First-principles data

tantalum niobium carbide TaNbC in No. 8 by PET-OMAD-S (machine-learned potential) => G_Hill 121.6 GPa, Young's modulus (Voigt–Reuss–Hill average) 313.1 GPa, maximum phonon frequency at Γ (simulation cell) 668.5 cm-1, E_mix (ref. Nb2C and Ta2C, both P-31m) -4.770 meV/atom, Voigt-Reuss-Hill Poisson ratio ν_VRH 0.287, vL (polycrystal) 5.943 km s⁻¹
intermetallic Ag8CuNi in No. 65, +1.5% biaxial strain parallel to (001) by EAM (force field) => minimum optical phonon frequency ω_min at the Γ point (imaginary modes negative) 60.15 cm-1
CdSiS3 in R-3, on the lattice of ZnSiS3 by HSE06+D3 (remark: without LO-TO splitting) => highest phonon wavenumber at q = 0 (without LO–TO splitting) 500 cm-1
hafnium niobium telluride HfNb2Te6 in No. 162 by LDA => enthalpy of formation -0.57 eV/atom
AlLiTe2O8 in No. 12 by MS-PBEl => calculated Eg 2.13 eV
In4TeN3 in No. 221 by PBEsol => polycrystalline transverse sound velocity 2.740 km s⁻¹, ΘD (elastic) 349.4 K
B2PAs in No. 115, at p = 16 GPa by SOGGA11 (remark: without LO-TO splitting) => highest phonon wavenumber at q = 0 (without LO–TO splitting) 824 cm-1
molybdenum tungsten nitride MoW2N6 in No. 21, at p = 0.5 GPa by PET-OMat-S (machine-learned potential) => atomic volume 21.0 Å3/atom
lanthanum nickel gallium arsenide La2Ni2GaAs in No. 187 by SevenNet-l3i5 (machine-learned potential) => elastic tensor component C44 29.49 GPa, Voigt-Reuss-Hill Poisson ratio ν_VRH 0.381, vL (polycrystal) 3.991 km s⁻¹, polycrystalline transverse sound velocity 1.749 km s⁻¹, ΘD (elastic) 212.6 K
scandium gallium aluminum nitride Sc3GaAlN5 in No. 160 by PET-OMat-S (machine-learned potential) => minimum optical phonon frequency ω_min at the Γ point (imaginary modes negative) 67.54 cm-1
lanthanum scandium aluminum oxide La2ScAlO6 in No. 187 by r2SCAN => calculated Eg 1.99 eV
La3ZrO in Pm-3m by PBEsol => resistivity ρ at 300 K 42.1 μΩ-cm
In4AlP5 in Imm2 by PBEsol => atomic volume 24.3 Å3/atom
yttrium indium fluoride YInF6 in No. 225 by SevenNet-0 (machine-learned potential) (remark: without LO-TO splitting) => highest phonon wavenumber at q = 0 (without LO–TO splitting) 596 cm-1
intermetallic FePt2Hg in No. 123 by SOGGA => atomic volume 15.2 Å3/atom
Sn2GeSi9 in No. 156 by HSE06 => bulk modulus B 82 GPa